DFT results

## MgOsO4(11-1) slab (P2_1/c)
r²SCAN results
WF: 5.7 eV

## B2 RuAl(210) slab (Pm-3m)
r²SCAN results
WF: 4.3 eV